Calculated properties

In4AlPAs4 in No. 44, +2% uniaxial strain along [100] | SOGGA11 | strain energy: 1.901 meV per atom | uniaxial stress (+ tensile, − compressive): 1.172 GPa
LaPbSbO6 in P312, +2% biaxial strain in the (11-20) plane, other dimensions held | PET-MAD-S 1.6 (machine-learned potential) | strain energy: 9.660 meV per atom | mean in-plane stress σ_∥ (positive = tensile): 4.951 GPa